Computed values

- MnGa2Se4 (I-4), aluminum incorporated on the manganese sublattice, substituted fraction x = 1/5: r2SCAN lattice constant a 5.672 Å, lattice constant c 10.90 Å, mean distance from the doped site to its 4 nearest neighbours 2.424 Å, change in volume per atom -0.527 %
- MgInSnBi (P4mm), (110) slab, film 7.3 angstroms in thickness: r2SCAN work function 4.11 eV